Calculations on Cd2PtSn (Cmc21) (on the lattice of Mg2PtSn) with DFT (PBEsol) yield a DOS near EF (about ±0.2 eV) of 0.371 states/eV per atom.
With vdW-DF2, we obtain for the Hf-Ir-Sn compound HfIr₆Sn (P4/mmm) a DOS near EF (about ±0.2 eV) of 0.753 states/eV per atom.